First-principles data

[LDA] VTiO4 in No. 65: net magnetic moment μ = 0.17 μ_B/atom